Calculated properties

PBEsol predicts that a (11-20) slab of Ni3Cu (#166) (t_film = 6.2 Å) has an average nearest-neighbor distance ⟨dNN⟩ of 2.377 Å, a slab thickness between the outermost nuclei of 4.923 Å and a minimum nearest-neighbour distance of 2.345 Å.

HSE06 predicts that a (010) slab of InAl3P3As (#8) (t_film = 7.9 Å) has an average nearest-neighbor distance ⟨dNN⟩ of 2.372 Å, a slab thickness between the outermost nuclei of 6.537 Å and a minimum nearest-neighbour distance of 2.319 Å.

HSE06 predicts that a (001) slab of CsAuSe2S (#15) (t_film = 10.6 Å) has an average nearest-neighbor distance ⟨dNN⟩ of 2.544 Å, a slab thickness between the outermost nuclei of 9.995 Å and a minimum nearest-neighbour distance of 2.222 Å.

r2SCAN predicts that a (010) slab of ordered Ta0.5Nb0.5Co (#11) (t_film = 7.8 Å) has an average nearest-neighbor distance ⟨dNN⟩ of 2.420 Å, a slab thickness between the outermost nuclei of 5.921 Å and a minimum nearest-neighbour distance of 2.408 Å.

HSE06 predicts that a (101) slab of tetragonal silver cadmium iodide (#121) (t_film = 17.0 Å) has an average nearest-neighbor distance ⟨dNN⟩ of 2.801 Å, a slab thickness between the outermost nuclei of 16.35 Å and a minimum nearest-neighbour distance of 2.747 Å.

HSE06 gives a (010) slab of Cd3S2Se (#9) (t_film = 7.3 Å) an average nearest-neighbor distance ⟨dNN⟩ of 2.494 Å, a slab thickness between the outermost nuclei of 5.640 Å and a minimum nearest-neighbour distance of 2.430 Å.

r2SCAN predicts that a (11-20) slab of Hf4AlC2Te (#187) (t_film = 8.4 Å) has an average nearest-neighbor distance ⟨dNN⟩ of 2.352 Å, a slab thickness between the outermost nuclei of 8.391 Å and a minimum nearest-neighbour distance of 2.165 Å.

PBEsol predicts that a (100) surface slab of LaZnAs2 (≈8-Å-thick layer with the outermost Zn substituted by Ag, indices in the ordered crystal's lattice basis) has an average nearest-neighbor distance ⟨dNN⟩ of 2.619 Å, a thickness d from the bottommost to the topmost atom of 7.953 Å and a first-neighbor distance from a substitutional site to the film's host atoms of 2.454 Å.

HSE06 predicts that a (001) slab of monoclinic sodium hexafluoroscandate (t_film = 4.1 Å) has an average nearest-neighbor distance ⟨dNN⟩ of 2.057 Å, a slab thickness between the outermost nuclei of 3.598 Å and a minimum nearest-neighbour distance of 1.999 Å.

PBEsol gives a (110) slab of Ti5Co4Al (#123) (t_film = 8.1 Å) an average nearest-neighbor distance ⟨dNN⟩ of 2.446 Å, a slab thickness between the outermost nuclei of 6.476 Å and a minimum nearest-neighbour distance of 2.299 Å.

HSE06 gives a (010) slab of Co2V2O7 (cobalt pyrovanadate) (#12) (t_film = 12.7 Å) an average nearest-neighbor distance ⟨dNN⟩ of 1.749 Å, a slab thickness between the outermost nuclei of 11.54 Å and a minimum nearest-neighbour distance of 1.669 Å.

r2SCAN predicts that a (10-10) slab of NbCr2 (#194) (t_film = 12.6 Å) has an average nearest-neighbor distance ⟨dNN⟩ of 2.469 Å, a slab thickness between the outermost nuclei of 11.03 Å and a minimum nearest-neighbour distance of 2.187 Å.